Crystal, Space group, Case, Functional, Remark, Result, experiment
h-boron nitride, -, at 1 GPa, HSE06@PBE, -, calculated Eg 4.6 eV, "BN (hexagonal, P63/mmc) at ambient pressure: band gap = 6.4 eV (approximate)"
PbGeSeTe, R3m, -, MACE-MPA-0 (machine-learned potential), without LO-TO splitting, highest optical phonon frequency at Γ 156 cm-1, -